DFT results

(001) facet of monoclinic-phase HfO2, fluorinated to 7.6 bridging F per nm², C atom (bonded to 3 H and C; C-C 1.53 Å) of intact adsorbed ZnEt2, coverage 0.95 per nm²
functional: HSE06 ΔSCF on r2SCAN+rVV10 geometries
remark: its lab check passed, but had no case like this; one of several forms of this termination; the surface is metastable, as it has a lower form
EB(C 1s) (adsorbate-free surface E_vac = 0, calibrated to one experimental line): 290.11 eV

(101) surface of α-cristobalite SiO2 with a single-silanol density of 4.9 nm⁻², C atom (in C5H5Mn; bonded to H, 2 C and Mn; one of 5 alike) of the adsorbed product of the step O-H* + MnCp2 → O-Mn(C5H5)* + CpH, coverage 0.61 per nm²
functional: r2SCAN ΔSCF on r2SCAN+rVV10 geometries
remark: its lab check passed, but had no case like this; the product may have lower forms
EB(C 1s) (adsorbate-free surface E_vac = 0, calibrated to one experimental line): 289.71 eV